Calculations on TiFe₃Co₄ intermetallic in P4/mmm (double counting: fixed, bands: r2scan, kelvin: 600) with r2SCAN+DMFT at 600 K with a fixed double counting, paramagnetic yield a paramagnetic DMFT band gap of 0.0 eV, a largest persistent on-site moment along one axis in the paramagnetic DMFT solution of 2.52 μ_B and a largest unscreened (instantaneous) local moment along one axis within DMFT of 2.74 μ_B.

With r2SCAN+rVV10, we obtain for a (102) slab of CdIn₂GeAs₄ in I4̄2m a surface energy of 0.70 J/m^2.